DFT results

amorphous SiO₂ slab bearing 1.4 free OH groups per square nanometer, one impact of a neutral 50 eV Ar atom, θ = 30°, impact parameters 1.65 Å to O at 0.6 Å below the top and 1.90 Å to Si at 1.2 Å below the top, T = 0 K, snapshot at maximum force on the projectile
functional: RPBE on r2SCAN geometries
remark: not checked against measurements; one trajectory, not a mean; a learned potential made the glass
potential energy (relative to the slab at rest and the projectile far away): 23.48 eV

Si(100)-(2×1), with one H on each dimer atom, one impact of a neutral 25 eV H atom, incident along the normal, on a line that passes 1.92 Å from Si 1.2 Å below the top and 0.14 Å from Si 2.5 Å below the top, slab at 0 K, at the moment of the greatest force on the projectile
functional: r2SCAN
remark: not checked against measurements; the pseudopotentials make the closest collision's repulsion too low; one trajectory, not a mean
potential energy (relative to the slab at rest and the projectile far away): 22.72 eV

initially bare monoclinic HfO2(-111), after adding 10.7 HF per nm², one impact of a neutral 25 eV Ar atom, normal incidence, impact line 1.26 Å from a H atom 0.3 Å below the top and 1.79 Å from a F atom 0.2 Å below the top, slab at 0 K, at peak force on the projectile
functional: r2SCAN+rVV10 on r2SCAN geometries
remark: not checked against measurements; one trajectory, not a mean
potential energy (relative to the slab at rest and the projectile far away): 9.37 eV

freestanding monolayer h-BN, one impact of a neutral 25 eV Ar atom, incident along the normal, aimed at a point 0.1 Å from the middle of the widest gap between the top atoms, on a line that passes 1.35 Å from N at the top and 1.38 Å from B at the top, slab at 0 K, at the moment of the greatest force on the projectile
functional: RPBE on r2SCAN geometries
remark: not checked against measurements; one trajectory, not a mean
potential energy (relative to the slab at rest and the projectile far away): 13.32 eV